DFT results

1. orthorhombic InGa2As2Sb (space group Imm2), (100) face, 6.3 Å film: PBEsol+D3(BJ) ionization energy 4.80 eV
2. orthorhombic TiTaW2Co12 (space group Amm2), neutral vacancy on the tungsten sublattice (V_W) (site 1 of 2), 32-atom cell: EV93 DOS near EF (about ±0.4 eV) 0.977 states/eV per atom, near-EF spin polarization -59.29 %, total magnetic moment per cell 18.08 Bohr magnetons, maximum local spin moment 1.252 Bohr magnetons